[ωB97M-V//ωB97X-D3(BJ)] gaseous MoCl5(hmds), name: (bis(trimethylsilyl)amido)pentachloromolybdenum: energy of the optimised anion relative to the vertically formed anion = -0.57 eV
[ωB97M-V//ωB97X-D3(BJ)] gaseous Co(CO)(NO)(CNMe), name: carbonyl(methyl isocyanide)(nitrosyl)cobalt (remark: spin-contaminated): energy of the optimised anion relative to the vertically formed anion = -0.59 eV